Crystal; Symmetry; Functional; Free-carrier plasma frequency [eV]; Root mean square (RMS) electron velocity on the Fermi surface [×10⁵ m/s]; Figure of merit ρ0λ [×10⁻¹⁶ Ω m²]; Smallest intraband plasma frequency [eV]; Largest intraband plasma frequency [eV]; Resistivity × MFP along the best axis [×10⁻¹⁶ Ω m²]
AlErNi; P-62m; r2SCAN; 4.17; 3.97; 12.2; 3.43; 5.35; 7.78
ScSn₂Zn₂; Cmcm; r2SCAN; 4.63; 7.77; 19.0; 3.55; 5.26; 14.9
AgSi₂Y₂; P4/mbm; r2SCAN; 3.62; 4.49; 18.2; 3.32; 3.76; 17.9
AgMg₂Rh; P4/mmm; r2SCAN; 6.04; 8.66; 12.1; 5.48; 7.02; 8.86
AgCuZn; Imm2; r2SCAN; 8.85; 13.0; 8.29; 8.09; 9.22; 7.70
B₂MoV; Amm2; r2SCAN; 5.54; 5.02; 8.69; 4.83; 5.98; 7.68
ZrNi3As2; C2/m; r2SCAN; 2.41; 2.51; 22.5; 2.09; 2.59; 20.6
Ca₂In₃La; Cmmm; r2SCAN; 3.53; 5.73; 24.0; 3.38; 3.61; 22.1
InMg₂Rh₅Si₂; P4/mbm; r2SCAN; 3.92; 5.79; 19.2; 2.23; 6.01; 8.39
In2Ga4Sn; Cmmm; r2SCAN; 8.63; 12.3; 8.66; 7.45; 9.38; 7.49
Ag₄CuMg₃; I4/mmm; r2SCAN; 8.05; 12.2; 9.55; 8.00; 8.07; 9.40
Ba8RhAu2In; P2/m; r2SCAN; 1.84; 2.75; 42.9; 1.60; 2.06; 36.2
Co₄Ga₃Ti₂; P-3m1; r2SCAN; 2.41; 2.86; 28.2; 2.25; 2.48; 27.6
NiRhSc; Imma; r2SCAN; 3.98; 2.94; 10.3; 3.77; 4.13; 8.88
CuLi₂Sn₂; I4₁/amd; r2SCAN; 5.06; 8.48; 17.1; 4.65; 5.25; 15.9
Pt₃Rh₃Sn₂; Pmmm; r2SCAN; 3.63; 3.47; 13.5; 3.45; 3.72; 12.8
BiNb4Se8; Imm2; r2SCAN; 1.49; 2.29; 67.9; 0.92; 2.15; 37.6
Ag₂Ge₄Sr₃; C2/m; r2SCAN; 2.94; 4.41; 27.6; 1.74; 3.80; 17.2
Pd₂SbTe₂; P6₃/mmc; r2SCAN+rVV10; 4.62; 6.70; 16.1; 4.56; 4.74; 15.4
Ca₃CoGa₃Ge₂; P-62m; r2SCAN; 2.83; 4.35; 30.7; 2.27; 3.07; 27.3
Fe₆GeTi; P4/mmm; r2SCAN; 3.96; 3.53; 14.1; 3.34; 4.23; 12.7
La2Rh3Ir2B4; Fmmm; r2SCAN; 2.70; 3.43; 24.7; 1.91; 3.67; 14.6
Sc3Ru2Ir; P-3m1; r2SCAN; 6.55; 7.29; 8.89; 6.51; 6.56; 8.83
B₄Ta₃W; Amm2; r2SCAN; 5.26; 6.54; 12.0; 4.60; 5.75; 10.2